First-principles data

HgCd3S4 in P-43m by r2SCAN+rVV10 => elastic constant C11 73.4 GPa, elastic constant C12 57.3 GPa, elastic constant C44 23.5 GPa